OH,H-co-terminated Si(100)-(2×1), one OH and one H per dimer, with same-side placement of every OH in the row, etch step (*Si)2(*SiH)Si(OH) + HBr(g) → (*Si)2SiBr(OH) + *SiH2 (HBr breaking the Si-Si dimer bond), cell area 1.18 nm² by RPBE//r2SCAN+rVV10 (remark: r2SCAN+rVV10 missed its lab check on barriers) => intrinsic barrier from the adsorbed state 1.17 eV, transition-state energy relative to the separated reactants 1.08 eV, E_b,rev 1.32 eV
otherwise H-terminated Ge(110), reaction AsCl3(g) → AsCl2* + Cl* (dissociative adsorption) at two bonded surface atoms (bare Ge and bare Ge), surface supercell of 1.36 nm² by HSE06-D3(BJ)//r2SCAN+rVV10 (remark: r2SCAN+rVV10 missed its lab check on barriers) => forward reaction barrier from the adsorbed state 0.14 eV, transition-state energy relative to the separated reactants -0.56 eV, energy barrier of the reverse step 1.81 eV, ΔE‡_overall, largest rise from any state to a subsequent one 0.14 eV
α-cristobalite SiO2(101) surface with 4.9 Si-H groups per nm², reaction Si-H* + aniline → Si-NHPh* + H2, supercell area of 1.63 nm² by r2SCAN+rVV10 (remark: this method missed its lab check on barriers) => transition-state energy relative to the adsorbed state 1.87 eV, transition-state energy relative to the separated reactants 1.42 eV
bare (001) surface of monoclinic HfO2, etch step *Hf + *OH + HBr(g) → *Hf-Br + H2O(g) (HBr turning OH into H2O; once the site has reacted with 1 HBr), cell area 1.06 nm² by r2SCAN+rVV10 (remark: not checked against measurements; a higher saddle may lie on the way; a lower path may exist; the reference surface relaxed to a lower form; the saddle covers only a later part of the step; the surface is metastable, as it has a lower form) => intrinsic barrier from the adsorbed state 0.44 eV, transition-state energy relative to the separated reactants -0.24 eV, overall barrier including desorption (largest rise from any state to a later one) 0.53 eV
β-Si3N4(0001) with 6.0 NH2 and 6.0 NH per nm², reaction N-H* + Hf(OMe)4 → N-Hf(OMe)3* + MeOH (first ligand exchange), 1.50 nm² cell by HSE06-D3(BJ)//r2SCAN+rVV10 (remark: r2SCAN+rVV10 missed its lab check on barriers) => forward reaction barrier from the adsorbed state 0.80 eV, transition-state energy relative to the separated reactants -0.45 eV, ΔE‡_rev (adsorbed products) 0.34 eV, overall energy barrier including desorption (largest rise from any state to a later one) 1.20 eV
Si0.5Ge0.5(100)-(2×1) slab with one Cl adsorbed on each atom of the surface dimers, reaction Cl* + SiH4 → H* + SiH3Cl, supercell area of 1.22 nm² by HSE06-D3(BJ)//r2SCAN+rVV10 (remark: r2SCAN+rVV10 missed its lab check on barriers; one random arrangement of the alloy) => transition-state energy relative to the adsorbed state 1.28 eV, transition-state energy relative to the separated reactants 1.10 eV
amorphous Al2O3 with 7.2 OH per nm², reaction Ru(C6H6)(chd) → Ru(C6H6)* + chd (with further changes of bonds; Ru(C6H6)(chd) = (benzene)(1,3-cyclohexadiene)ruthenium), 1.11 nm² cell by rev-vdW-DF2//r2SCAN+rVV10 (remark: r2SCAN+rVV10 missed its lab check on barriers; a lower path may exist; crowded by its periodic images; includes a surface proton's move; one patch of a glass that a learned potential made; other bonds change too; the slab has a lower form) => transition-state energy relative to the adsorbed state 2.05 eV
AlN(0001) with three NH2 and one NH3 per four surface Al atoms, reaction NH2* + EtOH → OEt* + NH3 (EtOH = ethanol), supercell area of 1.00 nm² by rev-vdW-DF2//r2SCAN+rVV10 (remark: r2SCAN+rVV10 missed its lab check on barriers; an unconfirmed saddle; the polar slab has an unscreened field) => transition-state energy relative to the adsorbed state 2.82 eV, transition-state energy relative to the separated reactants 2.40 eV